First-principles data

Compound  Space group  Theory  Result
NaRa$_2$O$_6$I  Fm-3m  DFT (PBEsol)  min. optical phonon freq. at Γ (imag. as negative) 84.26 1/cm; orientationally averaged electronic relative permittivity ε$_r$,∞ 3.726; directionally averaged long-wavelength refractive index 1.930; double refraction (n$_e$ − n$_o$) 0.000
Rh2Ga2Ge  P-3m1  PBEsol+DMFT  computed energy band gap 0.00 eV